At the r²SCAN level, Zr₂Ba₂O₅ (P4/mmm) shows an elastic constant C44 of 68.36 GPa, a Poisson's ratio (Hill average) of 0.227, a longitudinal speed of sound in a polycrystal of 6.039 km/s, a transverse speed of sound in a polycrystal of 3.587 km/s and an elastic Debye temperature of 466.3 K.

At the PET-MAD-S 1.6 (machine-learned potential) level, lithium hexafluorostannate (R3) shows an elastic constant C44 of 20.82 GPa, a Poisson's ratio (Hill average) of 0.239, a longitudinal speed of sound in a polycrystal of 4.211 km/s, a transverse speed of sound in a polycrystal of 2.466 km/s and an elastic Debye temperature of 358.2 K.